reaction Ti(N(CH3)2)2(NH)* → Ti(N(CH3)2)2N* + H* on N/Ti-terminated TiN(100) / harmonic transition-state theory on optB88-vdW//rev-vdW-DF2 (remark: the same calculation in rev-vdW-DF2 missed its lab check on barriers) / log₁₀ of the forward rate constant kf (s⁻¹) at 200 °C 0.2 / log₁₀ of the forward rate constant kf (s⁻¹) at 300 °C 2.3 / log₁₀ of the forward rate constant kf (s⁻¹) at 400 °C 3.7 / log10 of the reverse rate constant in s⁻¹ at 300 °C, per site at unit coverages 6.7
amorphous SiCN:H dielectric whose H atomic fraction is 21% (represented by Si₄₆N₃₂C₂₆H₂₈), reaction Si-H + NH3 → Si-NH2 + H2 of one molecule with one Si-H bond, for a representative 1.49 Å bond between the Si under attack (bound to 1 H, 1 N, 2 C) and the leaving-group H (bound to 1 Si) / r2SCAN+rVV10 (remark: this method missed its lab check on reaction energies; the glass is a bond-switching model; other bonds change too; this glass's gap and easiest reactions may be those of defects) / net reaction energy (zero at infinitely separated molecule and glass, byproduct evolved as free gas, exothermic negative) -0.11 eV
MoO₂Cl₂* dissociation to MoOCl₂* + O* over O-precovered (7.3 nm⁻²), Si-terminated tetragonal MoSi₂(112), surface cell area 1.24 nm² / r2SCAN+rVV10//rev-vdW-DF2 (remark: the same calculation in rev-vdW-DF2 missed its lab check on clean surfaces' barriers; the surface itself rearranges; an adsorbed state may be short-lived; it may split as it lands; the layer has a lower arrangement that the search missed; may include a further rebuilding of the surface; only an estimate, as no saddle converged) / reaction barrier measured from the adsorbed reactant 0.33 eV
alpha-quartz SiO2 [P3221], B on Si's site next to interstitial H, net spin 1 μB at charge +1 and 0 μB at charge 0 / HISS (remark: this method missed its lab check) / ε(+/0) − Ev 0.63 eV / Ec − ε(+/0) 8.35 eV
single gas-phase pair of neutral K and Ba atoms, lowest electronic state found, relative to the separated-atom limit / scalar-relativistic Hartree-Fock (remark: not checked against measurements) / interatomic potential at 0.25 Å 10799.1 eV / interatomic potential at 0.3 Å 6995.7 eV / interatomic potential at 0.35 Å 4727.9 eV / interatomic potential at 0.4 Å 3335.4 eV / interatomic potential at 0.45 Å 2438.0 eV / interatomic potential at 0.5 Å 1823.8 eV
bare Cu(111), reaction MoCp2H2 → MoH2(C5H5)* + C5H5* (MoCp2H2 = bis(cyclopentadienyl)dihydridomolybdenum), 0.88 nm² cell / RPBE//r2SCAN+rVV10 (remark: not checked against measurements) / reaction energy from the separated reactants to the adsorbed products, with the surface annealed 1.35 eV
rutile GeO2 [P42/mnm], F on O's site next to N on O's site, in its lowest form at each charge / HSE (remark: not checked against measurements) / ε(+/0) − Ev 1.69 eV / d(ET − EV)/dp, +1/0 level -1 meV/GPa / linear pressure coefficient of E_CBM − ε(+1/0) 54 meV/GPa
nickel disilicide [Fm3̄m], off-center Cl on the Ni site / PBEsol + defect scattering theory (remark: not checked against measurements; the real crystal may never be dilute in its defects) / dρ_0/dc (c → 0) 36.4 μΩ cm per at.%
bare Mo(110), reaction Hf(NMe2)4 → C8H23HfN4* + H* (by C-H scission; Hf(NMe2)4 = tetrakis(dimethylamido)hafnium) at a full inhibitor layer of acetylacetone (enol) (bound by Hacac → C5H7O2* + ½ H2; 3.3 per nm²), 1.54 nm² cell / r2SCAN+rVV10 (remark: not checked against measurements; a product has no bond to the surface, and might desorb) / reaction energy from the separated reactants to the adsorbed products 0.35 eV
NbF₄⁻ + Cl dissociation channel of electron attachment to an isolated NbF₄Cl molecule / PBE0-D3(BJ)//ωB97X-D3(BJ) (remark: not checked against measurements) / Eth (thermochemical, 0 K) 2.22 eV
a shorted capacitor of wurtzite AlN (0001) between RuO2-ended SrRuO3(001) electrodes, 8 cation planes thick, cubic perovskite SrRuO3 strained to fit the film, single domain / r2SCAN+rVV10 (remark: the same calculation in HSE06 missed its lab check; an electrode reconstructed; an interface reacted; sensitive to spin) / electron injection barrier at the electrode from which the polarization points away 3.25 eV / electron SBH at the interface on the head side of the polarization vector 2.37 eV / p-type Schottky barrier with polarisation pointing away from the interface 1.65 eV / hole barrier height for polarization directed toward the interface 2.54 eV
clean Ir(111), C atom (in CH3; bonded to 3 H, and to 2 Ir of the surface) of reacted BMe3 (split into C2H6B (on Ir) and CH3 (on Ir)), adsorbate coverage of 0.98 per nm² / RPBE ΔSCF on r2SCAN+rVV10 geometries (remark: its lab check passed, but had no case like this; other products may be lower) / binding energy Eb of the carbon 1s level with respect to the Fermi energy after calibration to one experimental line 284.05 eV
gas-phase reaction Pt(iPr-amd)2 + H2O → Pt(OH)(iPr-amd) + HiPr-amd, iPr-amd: N,N'-diisopropylacetamidinato / transition-state theory on ωB97M(2)//PBE0-D3(BJ) (remark: not checked against measurements; the saddle lies below the separated products; the barrier from the reactants' complex may be much higher) / base-10 logarithm of the per-molecule reaction rate in s⁻¹ at 200 °C and p(co-reactant) = 100 Pa -5.9 / base-10 logarithm of the per-molecule reaction rate in s⁻¹ at 300 °C and p(co-reactant) = 100 Pa -4.5 / base-10 logarithm of the per-molecule reaction rate in s⁻¹ at 400 °C and p(co-reactant) = 100 Pa -3.6
Ru(0001) with a quarter monolayer of atomic oxygen adsorbed at hcp hollows in a (2×2) arrangement, surface O atom (bonded to 3 Ru, and to Mo of the adsorbate; 0.1 Å above the adsorbate-free surface's top heavy atom) beside intact adsorbed Mo(NMe2)4, adsorbate coverage of 0.99 per nm² / r2SCAN ΔSCF on r2SCAN+rVV10 geometries (remark: its lab check passed, but had no case like this; partly dissociated, with a bond stretched by over 18%) / binding energy Eb of the oxygen 1s level with respect to the Fermi energy after calibration to one experimental line 530.55 eV
a-HfO₂/a-InGaZn₄O₇ stack, model's 3 O atoms bonded to three In and one Zn in the amorphous InGaZn4O7 in a stack / PBEsol on HSE06 geometries (remark: atoms' shifts narrowly missed their lab check; one small model of the interface) / average initial-state O 1s core-level shift relative to the mean binding energy inside the amorphous InGaZn₄O₇ -0.09 eV / minimum initial-state O 1s core-level shift relative to the mean line inside the amorphous InGaZn₄O₇ -0.16 eV / highest initial-state O 1s binding energy shift with respect to the average inside the a-InGaZn₄O₇ -0.06 eV
Si₀.₅Ge₀.₅(100)-2×1 capped with one H per dimer atom, etch step (*Ge)2(*SiH)GeH + H2O(g) → (*Ge)2(*SiH)Ge(OH) + H2(g) (H2O replacing H), 1.22 nm² surface cell / r2SCAN+rVV10 (remark: one random arrangement of the alloy) / germanium-oxygen distance in the transition-state geometry, for the bond that forms 3.06 Å / H-H distance at the transition state (a bond that the reaction forms) 0.83 Å / r(O-H) at the TS, bond broken 1.62 Å / r(Ge-H) at the TS, bond broken 1.91 Å / lower bound on the imaginary frequency of the transition state 380 cm⁻¹
wurtzite AlN [P63mc], Ru on Al's site, net spin 0 μB at charge +1 and 1 μB at charge 0 / r²SCAN (remark: such energies were too low in their lab check) / Eem for electron capture at q = +1 (vertical, if radiative) 1.86 eV / vertical optical ionization energy, electron to the conduction band, initial charge state 0 3.32 eV / vertical transition energy for radiative hole capture, initial charge state 0 1.59 eV / optical ionization energy (vertical) for hole detrapping from charge +1 3.04 eV
reaction IrCl₃(OH)(g) + e⁻ → IrCl₃⁻(g) + OH(g) / CCSD(T)//ωB97X-D3(BJ) (remark: not checked against measurements; a ground state's spin is unsure) / Eth (thermochemical, 0 K) -0.97 eV
bare W(110), reaction APTES → C9H22NO3Si* + H* (by C-H scission; APTES = (3-aminopropyl)triethoxysilane), 1.13 nm² cell / optB88-vdW//r2SCAN+rVV10 (remark: r2SCAN+rVV10 missed its lab check on barriers) / transition-state energy relative to the adsorbed state 0.49 eV / apparent activation energy relative to the separated reactants -2.05 eV
pristine Ge(100) with tilted dimers in a p(2×2) arrangement, reaction SiCl4 → SiCl3* + Cl*, 1.28 nm² supercell / r2SCAN+rVV10 / product-state length of the newly formed Si–Ge bond 2.38 Å / product-state length of the newly formed Cl–Ge bond 2.19 Å
4H-silicon carbide [P6₃mc], Si vacancy next to a C antisite on the Si site, 4H polytype, charge -2, spin 1, on the hexagonal site of Si and the quasi-cubic site of Si, about C1 symmetry, nucleus: C with 3 Si at 1.80 to 1.81 Å, 3.39 Å from the atom with the most spin / PBEsol on HSE06 geometries / ¹³C isotropic hyperfine parameter a_iso 31.9 MHz / anisotropic ¹³C HFC A_aniso (A∥ = A_iso + 2A_aniso) 15.2 MHz / Voronoi atomic spin population ρ 0.352 electrons
vacant O site in amorphous Ga–Zn oxide (Ga:Zn = 1:1), simulation cell of 162 atoms, sample ID 2 / r²SCAN (remark: a learned potential made the glass; not checked against measurements) / average site energy over all O sites, referenced to the lowest-energy configuration found, q = +2, local relaxation only 2.07 eV / SD of the energy distribution over all O sites, charge +2, each site only locally relaxed 0.86 eV
zirconia [P4₂/nmc], H-for-O substitution / HSE (remark: this charge state isn't settled) / nearest-neighbor H-Zr distance (charge state -3) 1.92 Å / off-centre displacement of the H atom at charge -3 1.28 Å
gaseous CuBr2, name: copper dibromide / ωB97X-D3(BJ) / stockholder (Hirshfeld) charge on Cu 0.46 e / Hirshfeld charge on each Br atom -0.23 e / Hirshfeld Nα − Nβ for the Cu atom 0.48 / Hirshfeld ρs per Br atom 0.26